Simulation summary

Task: estimate the rev-vdW-DF2 result for the band of the Al-C stretch of CH3 bonded to Al (one mode per cell) at the reacting site after the step AlMe2(OiPr) → AlMe(OiPr)* + Me* on bare (0001)-oriented Ru (1.0 nm² surface cell) (remark: such values missed their lab check in r2SCAN+rVV10; the product may have lower forms).
Answer: harmonic wavenumber 629 cm-1

Q: What does r2SCAN+rVV10 give for a gain peak (mostly the O-H stretch of hydrogen-bonded OH bonded to two Hf and Mo) in the infrared difference spectrum (after less before, reacting groups only, field normal to the surface, 20 cm-1 line width) of the step N-H* + MoO2Cl2 → N-MoO2Cl* + HCl on aminated monoclinic HfO2(001), with 3.8 bridging NH2 and 3.8 bridging OH per nm² (1.1 nm² cell) (remark: such values missed their lab check in r2SCAN+rVV10; the product may have lower forms)?
A: The harmonic wavenumber is 3613 cm-1.

Q: What does r2SCAN+rVV10 give for the band of the bend of NH bonded to C and Si (the lower in wavenumber of 2 such; one mode per cell) at the reacting site before the step O-H* + O-SiH2(NHtBu)* → (O)2SiH2* + tBuNH2 (earlier: SiH2(NHtBu)2 binds at O-H and loses NHtBu as tBuNH2) on amorphous InGaZnO4 with 6.9 OH per nm² (1.2 nm² cell) (remark: such values missed their lab check in r2SCAN+rVV10; one small patch, and a learned potential made the glass)?
A: The harmonic wavenumber is 873 cm-1.

Task: estimate the DFT (PBEsol) result for the band of the bend of NH bonded to two B and Si (the higher in wavenumber of 2 such; one mode per cell) at the reacting site after the step N-H* + B2H6 → N-B2H5* + H2 on β-Si3N4(0001) with 6.0 NH2/nm² and 6.0 NH/nm² (1.5 nm² surface cell) (remark: such values missed their lab check in r2SCAN+rVV10; the product may have lower forms).
Answer: harmonic wavenumber 1327 cm-1

Q: What does RPBE at r2SCAN's lattice give for a pair made of a vanadium dopant on a Si site and a C interstitial in 4H-CSi (P63mc, no. 186) (4H polytype, charge +3, Cs symmetry, local vibrational mode: the 2nd highest of 4) (remark: may lie within the host's longitudinal optical band)?
A: The harmonic wavenumber is 957 cm-1.

Q: What does rev-vdW-DF2 give for the band of the torsion of OH bonded to Ta (mixed with the Ta-O stretch of OH bonded to Ta; the higher in wavenumber of 2 such; one mode per cell) at the reacting site before the step Ta-O-H* + HfCl4 → Ta-O-HfCl3* + HCl (earlier: TaCl5 binds at O-H and loses Cl as HCl, then H2O replaces the grafted group's Cl with OH, releasing HCl (four times)) on (101) surface of α-cristobalite SiO2 with 4.9 Q³ silanols/nm² (1.6 nm² surface cell) (remark: such values missed their lab check in r2SCAN+rVV10; less sure, as it couples to atoms that were held)?
A: The harmonic wavenumber is 761 cm-1.

Task: estimate the DFT (PBEsol) result for the band of the Mo-N stretch of N bonded to two C and Mo (mixed with the skeletal bend at Mo bonded to three N and Si; symmetric N-C stretch of CH3 bonded to N; one mode per cell) at the reacting site after the step Si-H* + Mo(NtBu)2(NMe2)2 → Si-Mo(NtBu)2(NMe2)* + HNMe2 on Si(100)-(2×1), with one H on each dimer atom (1.2 nm² cell) (remark: the product may have lower forms).
Answer: harmonic wavenumber 574 cm-1

Q: What does r2SCAN+rVV10 give for the band of the antisymmetric Si-C stretch of CH3 bonded to Si (mixed with the rock of CH3 bonded to Si; one mode per cell) at the reacting site after the step SiMe3(NMe2) → SiMe3* + NMe2* on bare (110)-oriented Cu (1.1 nm² surface cell) (remark: such values missed their lab check in r2SCAN+rVV10; the product may have lower forms)?
A: The harmonic wavenumber is 670 cm-1.